hexagonal Gd2O3 (P-3m1, no. 164) was studied in r2SCAN, where its largest on-site spin moment equals 6.752 μB. Within revTPSS, tetragonal BaEuTi2O6 (P4/mmm, no. 123) is found to have a largest on-site spin moment of 6.314 μB. CoNiF4 (I4/mcm) was studied in r2SCAN, where its largest on-site spin moment equals 2.780 μB. Ag2CoSnO4 (C2/m) (spins alternating (110) planes) was studied in PW91+U, where its largest on-site spin moment equals 2.717 μB.